First-principles data

## amorphous ternary oxide containing gallium and zinc in a mole ratio of 2 to 1, Ga atom (bonded to 4 O; 3.69 Å from the defect) at interstitial H (charge -1; as H on metal; nearest metals Ga at 1.6 Å, Zn at 1.8 Å, Ga at 2.9 Å, Ga at 3.2 Å and Zn at 3.2 Å)
HSE06 on r2SCAN geometries results
remark: such values missed their lab check; a learned potential made the glass; usually not the lowest form at this charge
NQCC C_Q for Ga-71: 16.1 MHz

## amorphous ternary oxide containing indium and gallium in a mole ratio of 1 to 5, Ga atom (bonded to 5 O; 3.90 Å from the defect) at an O vacancy holding one H (charge -1; as H on metal; the missing O was bonded to 3 Ga; nearest metals Ga at 1.9 Å, Ga at 2.1 Å, Ga at 2.2 Å, Ga at 3.2 Å and Ga at 3.3 Å)
HSE06 on r2SCAN geometries results
remark: such values missed their lab check; a learned potential made the glass; metals trap two of the electrons, and in HSE06 such forms are almost never as stable as charge +1
NQCC C_Q for Ga-71: 13.4 MHz

## amorphous ternary oxide containing gallium and zinc in a mole ratio of 1 to 1, Ga atom (bonded to 4 O; 3.36 Å from the defect) at an O vacancy holding two H (charge +2; as one H on metal and a hydroxyl; the missing O was bonded to 2 Ga and 1 Zn; nearest metals Ga at 1.5 Å, Zn at 2.4 Å, Ga at 2.5 Å, Zn at 3.1 Å and Zn at 3.3 Å)
HSE06 on r2SCAN geometries results
remark: such values missed their lab check; a learned potential made the glass
NQCC C_Q for Ga-71: 15.9 MHz

## amorphous 1:4:1 indium-gallium-zinc oxide, Ga atom (bonded to 4 O; 3.91 Å from the defect) at interstitial H (charge -1; as H on metal; nearest metals Ga at 1.7 Å, Zn at 1.8 Å, Ga at 2.8 Å, Ga at 3.0 Å and Ga at 3.1 Å)
DFT (r2SCAN) results
remark: such values missed their lab check; a learned potential made the glass; usually not the lowest form at this charge; the sign means little, as η is near 1
NQCC C_Q for Ga-71: -8.9 MHz
asymmetry η$_{Q}$ of the quadrupole coupling tensor: 0.90

## amorphous Ga2O3, Ga atom (bonded to 4 O; 3.29 Å from the defect) at an O vacancy (charge 0; the missing O was bonded to 3 Ga; nearest metals Ga at 1.4 Å, Ga at 1.7 Å, Ga at 2.3 Å, Ga at 3.3 Å and Ga at 3.4 Å)
HSE06 on r2SCAN geometries results
remark: such values missed their lab check; a learned potential made the glass; includes a lasting rearrangement of the glass
NQCC C_Q for Ga-71: -16.1 MHz

## amorphous 3:2:1 indium-gallium-zinc oxide, Ga atom (bonded to 4 O; 3.26 Å from the defect) at an O vacancy holding one H (charge +1; as H on metal; the missing O was bonded to 4 In; nearest metals In at 2.0 Å, In at 2.2 Å, In at 2.2 Å, In at 2.3 Å and Ga at 3.3 Å)
HSE06 on r2SCAN geometries results
remark: such values missed their lab check; a learned potential made the glass
NQCC C_Q for Ga-71: -19.4 MHz

## amorphous ternary oxide containing indium and gallium in a mole ratio of 1 to 2, Ga atom (bonded to 4 O; 3.63 Å from the defect) at an O vacancy (charge 0; the missing O was bonded to 1 In and 2 Ga; nearest metals In at 1.7 Å, Ga at 1.8 Å, Ga at 2.8 Å, Ga at 3.1 Å and In at 3.3 Å)
DFT (r2SCAN) results
remark: such values missed their lab check; a learned potential made the glass; includes a lasting rearrangement of the glass
NQCC C_Q for Ga-71: 18.3 MHz
asymmetry η$_{Q}$ of the quadrupole coupling tensor: 0.29

## amorphous 2:3:1 indium-gallium-zinc oxide, Ga atom (neighbours O at 1.83, 1.84 and 1.88 Å; H at 1.62 Å; nearest metal Ga at 3.02 Å; 1.62 Å from the defect) at an O vacancy holding one H (charge +1; as H on metal; the missing O was bonded to 1 In and 2 Ga; nearest metals Ga at 1.8 Å, In at 1.9 Å, Ga at 2.8 Å, Ga at 3.3 Å and Ga at 3.4 Å)
LAK on r2SCAN geometries results
remark: such values missed their lab check; a learned potential made the glass
NQCC C_Q for Ga-71: 10.8 MHz
asymmetry η$_{Q}$ of the quadrupole coupling tensor: 0.20